Computed values

PBEsol run on (0 0 1)-oriented orthorhombic Mn₅Co₆Si surface (Immm), 11.9 Å film finished: average distance from each atom to its closest neighbor = 2.376 Å, film thickness measured between the outermost atomic centers = 10.02 Å, closest atom–atom distance = 2.312 Å
HSE06 run on (1 0 0)-oriented orthorhombic BeZn₂SSe₂ surface (Imm2), 7.6 Å film finished: average distance from each atom to its closest neighbor = 2.245 Å, film thickness measured between the outermost atomic centers = 6.114 Å, closest atom–atom distance = 2.035 Å
PBEsol run on NiCu, (001) film, about 8 Å thick ({10-11} on the underlying hexagonal axes), with Pt for the outermost Cu (remark: doubtful: the cells may differ in a second way, such as a distortion that only some of them made, so their differences needn't come from the stated change) finished: average distance from each atom to its closest neighbor = 2.443 Å, thickness excluding van der Waals radii = 6.279 Å, nearest-neighbour distance from a substitution site to the rest of the slab = 2.447 Å
r²SCAN run on (11-20)-oriented trigonal ordered Ga₀.₅Al₀.₅As surface (P-3m1), 7.5 Å film finished: average distance from each atom to its closest neighbor = 2.585 Å, film thickness measured between the outermost atomic centers = 7.234 Å, closest atom–atom distance = 2.575 Å